Within DD-r2SCANH, Al$_2$GaPAs$_2$ [P3m1] is found to have a calculated bandgap energy of 2.1 eV.
the Mg-Cu-In compound Mg$_4$Cu$_2$In [R$\bar{3}$m] was studied in r²SCAN, where its calculated bandgap energy equals 0.0 eV.
Within DD-r2SCANH, Ca2Ge2TeSe3 [Pm] is found to have a calculated bandgap energy of 2.0 eV.
Within LDA, RbTlIn$_2$Cl$_4$ (rubidium thallium indium chloride) [P2/m] is found to have a calculated bandgap energy of 2.0 eV.